DFT results

1. CoCr3 (Cmcm, No. 63), (001)-oriented surface, 8.0 Å thick film: optB88-vdW (remark: doubtful) density of states N(E) averaged over approximately E_F ± 0.2 eV 1.254 states/eV per atom, spin polarization near E_F 31.59 %, largest local magnetic moment (spin contribution) 1.542 Bohr magnetons
2. Ti2Te3 (C2/m, No. 12), (010)-oriented surface, 5.6 Å thick film: r2SCAN density of states N(E) averaged over approximately E_F ± 0.2 eV 0.558 states/eV per atom
3. L10 CuAu, (101)-oriented surface, 11.1 Å thick film: r2SCAN+SOC density of states N(E) averaged over approximately E_F ± 0.2 eV 0.303 states/eV per atom
4. ordered Ti2Ga0.5Al0.5N (P-6m2, No. 187): PBEsol density of states N(E) averaged over approximately E_F ± 0.2 eV 0.432 states/eV per atom, VRH shear modulus G 122.4 GPa, isotropic Young's modulus in the Voigt–Reuss–Hill (VRH) scheme 295.9 GPa, stiffness matrix element C11 326.9 GPa, stiffness matrix element C12 81.44 GPa, stiffness matrix element C13 100.2 GPa